Simulation summary

| Formula | Symmetry | System | Theory | Remark | Result |
|---|---|---|---|---|---|
| tetragonal SrAlSi | P4/nmm | - | HSE06 | - | density of states N(E) averaged over approximately E$_F$ ± 0.2 eV 0.594 states/eV per atom |
| orthorhombic BaCaAg$_4$Si$_4$ | Cmmm | - | r2SCAN | without LO-TO splitting | highest-frequency Γ mode without LO–TO splitting 411 1/cm |
| monoclinic PdSeO$_4$ (palladium(II) selenate) | C2/c | - | DSH | - | calculated energy band gap 5.35 eV |
| hexagonal Ru$_3$Pd$_3$Ge$_2$Si | P-6 | - | r2SCAN+SOC | - | calculated energy band gap 0.00 eV |
| YNbS4 | P2/c | - | PBEsol | - | calculated energy band gap 0.64 eV |
| tetragonal ScZrRuRh | P4mm | - | PBEsol | - | minimum optical phonon frequency ω$_{min}$ at the Γ point (imaginary modes negative) 123.6 1/cm; e-ph resistivity at 300 K (I ∥ ab) 10.37 μΩ·cm; 300 K lattice-scattering resistivity along c 15.70 μΩ·cm; EPC constant λ 0.145; conduction-electron mean free path at 300 K 24.21 nm |
| hexagonal SrCu$_3$Si$_2$ | P6/mmm | - | r2SCAN | - | ρ$_{calc}$ 5.772 g/cm^3; mean nearest-neighbor separation 2.556 angstrom; lattice parameter a 5.479 angstrom; unit-cell edge length c 3.700 angstrom; avg. NN distance at the Cu site (4 neighbors) 2.434 angstrom |
| KBr2 | C2/m | +3% biaxial strain in the (100) plane | PBEsol | without LO-TO splitting | highest-frequency Γ mode without LO–TO splitting 210 1/cm |
| rhombohedral MgCdZn$_2$O$_4$ | R3m | - | r2SCAN | - | calculated direct gap E$_g$,dir 0.984 eV |
| orthorhombic NbW$_3$ | Immm | - | OFR2 | - | density of states N(E) averaged over approximately E$_F$ ± 0.2 eV 0.378 states/eV per atom; Fermi velocity averaged over the Fermi surface 7.925 10⁵ m/s |
| monoclinic SrZnB$_2$O$_5$ | C2 | - | SevenNet-0+D3(BJ) (machine-learned potential) | - | bulk elastic modulus 60 GPa |
| triclinic Zn$_6$S$_2$TeSe$_3$ | P1 | -1.5% axial strain in the [001] direction | Stillinger-Weber (force field) | - | cell volume per atom 22.7 Å^3/atom |
| tetragonal ScTaAu$_8$ | P4/m | - | HSE06 | - | ΔH$_f$ -0.30 eV/atom |
| Sc3Pd2Ni | P4/mmm | - | r2SCAN | - | lattice parameter a 3.221 angstrom; unit-cell edge length c 9.893 angstrom; ρ$_{calc}$ 6.574 g/cm^3; mean nearest-neighbor separation 2.791 angstrom; minimum first-shell distance around Sc 2.749 angstrom; maximum first-shell bond length around scandium 3.407 angstrom |
| monoclinic PbSnSSe | P2/m | (010)-plane biaxial strain: +1.6%, cell clamped out of plane | HSE06 | - | calculated energy band gap 0.21 eV |
| cubic Sc$_3$WO | Pm-3m | - | r2SCAN | - | cell volume per atom 16.5 Å^3/atom |